Simulation summary

PBEsol on rescaled r²SCAN geometries (VASP) gives Si substituting for Au at the (111) coherent twin boundary in Au (Fm$\bar{3}$m, no. 225) (relative to its site in the bulk) (remark: not checked against measurements) a site energy (0.0 Å from the fault's middle, in hexagonal stacking) of -0.038 eV and a site energy (2.4 Å from the fault's middle, in cubic stacking) of -0.032 eV. harmonic transition-state theory on rev-vdW-DF2 gives the reaction Ni(Me-amd)* → Ni(CH3NC(CH3)NCH2)* + H* on Al-terminated Ni2Al3(10-11) (Me-amd: N,N'-dimethylacetamidinate) (remark: this method missed its lab check on barriers; the barrier may be too low, as DFT didn't follow the whole path) a log10 of the forward rate constant in s⁻¹ (200 °C) of 7.1, a log10 of the forward rate constant in s⁻¹ (300 °C) of 8.1, a log10 of the forward rate constant in s⁻¹ (400 °C) of 8.8 and a log10 of the backward rate constant in s⁻¹ (300 °C, per site at unit coverages) of 5.1.